Calculated properties

With r2SCAN+rVV10, we obtain for the etch step (*O)3SiF + CF4(g) → (*O)2SiF2 + *OCF3 (CF4 breaking the Si-O back bond) on F/α-cristobalite SiO2(101) at a coverage of 4.9 nm⁻² (1.63 nm² cell) a calculated gap of the thin slab with its surface states (before the step) of 7.07 eV, a calculated gap of the thin slab with its surface states (at the transition state) of 2.29 eV and a calculated gap of the thin slab with its surface states (with the products adsorbed) of 7.12 eV. With HSE06-D3(BJ)//r2SCAN+rVV10, we obtain for the etch step (*Si)2SiF2 + HCl(g) → (*Si)SiClF2 + *SiH (HCl breaking the Si-Si back bond; once the site has reacted with 1 F2) on F-covered Si(111) with one adatom bound to each topmost Si (1.15 nm² cell) (remark: an adsorbed atom starts beneath the surface; its k-points omit Γ, so the gap may be too wide; other bonds change too) a calculated gap of the thin slab with its surface states (with the products adsorbed) of 1.91 eV. With HSE06-D3(BJ)//r2SCAN+rVV10, we obtain for the etch step (*Ge)2(*GeH)GeF + HF(g) + NH3(g) → (*Ge)(*GeH)GeF2 + *GeH + NH3(g) (HF breaking the Ge-Ge back bond, with NH3 as the proton's relay) on H-terminated Ge(100)-(2×1) (one H per dimer atom) (1.28 nm² cell) (remark: its k-points omit Γ, so the gap may be too wide) a calculated gap of the thin slab with its surface states (before the step) of 1.75 eV, a highest occupied level of the slab (before the step, relative to vacuum) of -5.42 eV, a lowest unoccupied level of the slab (before the step, relative to vacuum) of -3.67 eV, a calculated gap of the thin slab with its surface states (after the step, with any gaseous product gone) of 1.78 eV, a highest occupied level of the slab (after the step, with any gaseous product gone, relative to vacuum) of -5.67 eV and a lowest unoccupied level of the slab (after the step, with any gaseous product gone, relative to vacuum) of -3.89 eV. Calculations on the etch step (*N)2(*NH)Si(OH) + HF(g) → (*N)2SiF(OH)···*NH2 (HF adding across the Si-N back bond (to *NH)) on β-Si3N4(0001) with OH and NH coverages of 6.0 and 6.0 nm⁻² (1.50 nm² cell) with HSE06-D3(BJ)//r2SCAN+rVV10 (remark: one edge is a state of the slab's back; the surface is metastable, as it has a lower form) yield a calculated gap of the thin slab with its surface states (before the step) of 5.02 eV, a highest occupied level of the slab (before the step, relative to vacuum) of -7.26 eV, a lowest unoccupied level of the slab (before the step, relative to vacuum) of -2.24 eV and a calculated gap of the thin slab with its surface states (with the products adsorbed) of 5.01 eV. With HSE06-D3(BJ)//r2SCAN+rVV10, we obtain for the etch step (*GeH)(*Si)2SiF + HF(g) + H2O(g) → (*GeH)(*Si)SiF2 + *SiH + H2O(g) (HF breaking the Si-Si back bond, with H2O as the proton's relay) on (100)-oriented Si0.5Ge0.5 with a 2×1 surface whose dimer atoms each carry one H (at the Si that starts bonded to F at 1.62, Si at 2.35, Si at 2.36 and Ge at 2.46 Å, whose 2.36 Å bond breaks, 1.22 nm² cell) (remark: its k-points omit Γ, so the gap may be too wide; one random arrangement of the alloy) a calculated gap of the thin slab with its surface states (before the step) of 2.00 eV, a highest occupied level of the slab (before the step, relative to vacuum) of -5.46 eV, a lowest unoccupied level of the slab (before the step, relative to vacuum) of -3.45 eV, a calculated gap of the thin slab with its surface states (at the transition state) of 1.90 eV, a calculated gap of the thin slab with its surface states (after the step, with any gaseous product gone) of 2.16 eV and a highest occupied level of the slab (after the step, with any gaseous product gone, relative to vacuum) of -5.61 eV.